Computed values

Crystal  Space group  System  experimental value  Theory  Remark  Enthalpy of formation [eV/atom]
YbNi4As2 (ytterbium nickel arsenide)  P4_2/mnm, tetragonal  -  -  r2SCAN  -  -0.6
Sc4HfTiNb2Ge4  I-42m  -  -  MACE-MPA-0 (machine-learned potential)  -  -0.7
CdHgAsBr  Pmma  sheet, 1 layer  -  PET-MAD-S 1.6+D3(BJ) (machine-learned potential)  -  -0.4
intermetallic PdNiZnIn  F-43m, cubic  -  -  vdW-DF-cx  doubtful: it includes the strain energy of another functional's geometry  -0.3
intermetallic YSc2Pd4In  R-3m, rhombohedral  -  -  LDA  doubtful: it includes the strain energy of another functional's geometry  -0.9
KTl2F7 (potassium thallium fluoride)  Cmmm, orthorhombic  -  -  HSE06  -  -2.1
intermetallic W4Cr5  I4/mmm, tetragonal  -  -  r2SCAN  -  0.2
BaCuSn  C2/m  -  -  HSE06  doubtful: it includes the strain energy of another functional's geometry  -0.4
PtVS2Se2  C2/m, monoclinic  two-dimensional structure, 1 layer  -  r2SCAN+D3(BJ)  -  -0.6
intermetallic Y3Pd3ZnCd2  Amm2, orthorhombic  -  -  r2SCAN  -  -0.8
Mo2S3Te  P2/m, monoclinic  two-dimensional structure, 1 layer  -  PET-OMat-S+D3(BJ) (machine-learned potential)  -  -0.7
GeBi2S2Te2  R3m, rhombohedral  -  -  r2SCAN  doubtful: it includes the strain energy of another functional's geometry  -0.2
Ta2Te3  P21/m  -  -  rVV10  -  -0.2
intermetallic Ba2Pt  R-3m, rhombohedral  -  -  PBEsol  -  -0.6
Sb2Se3S  Cm, monoclinic  -  -  r2SCAN+D4  doubtful: it includes the strain energy of another functional's geometry  -0.3
KLi2Sb (potassium lithium antimonide)  Pmmn, orthorhombic  -  -  r2SCAN  -  -0.7
B8 AlP  -  -  AlP (sphalerite, F-43m): formation enthalpy -166.6 kJ/mol  OFR2  -  -0.4
Co2Ni2CuRu2  Pm  -  -  PBEsol  -  0.2
RuPt8  I4/mmm  -  -  LDA  doubtful: it includes the strain energy of another functional's geometry  0.0
intermetallic ScZr4Cu  P4/mmm, tetragonal  -  -  PBEsol  -  -0.1
WTaAs3 (tungsten tantalum arsenide)  C2/m, monoclinic  -  -  r2SCAN  -  -0.3
intermetallic CaLa  P4/nmm, tetragonal  -  -  mBEEF  doubtful: it includes the strain energy of another functional's geometry  0.0
Ni2Pt8RuIrSi8  Pm, monoclinic  -  -  PET-OMat-S (machine-learned potential)  -  -0.6
TiWSi4 (titanium tungsten silicide)  C2/m, monoclinic  -  -  r2SCAN  -  -0.2